Computed values

Within DD-PBE0 on HSE06 geometries, an Al-site vacancy in alpha-aluminium oxide in R-3c (charge -1, spin 1, about C1 symmetry, nucleus: Al with 6 O at 1.84 to 1.99 Å, 1.87 Å from the atom with the most spin, mean of 2 alike) (remark: the isotropic part lacks core polarization) is found to have an a_iso(²⁷Al) of -10.2 MHz and a ²⁷Al dipolar hyperfine coupling b (A_∥ = a_iso + 2b) of 0.67 MHz.
N on the Al site in wurtzite aluminium nitride in P6_3mc (charge -2, spin 1, about Cs symmetry, nucleus: Al with 4 N at 1.88 to 1.89 Å, 4.47 Å from the atom with the most spin, mean of 2 alike) was studied in PBEsol on HSE06 geometries (remark: the isotropic part lacks core polarization), where its a_iso(²⁷Al) equals 3.33 MHz and its ²⁷Al dipolar hyperfine coupling b (A_∥ = a_iso + 2b) equals 0.40 MHz.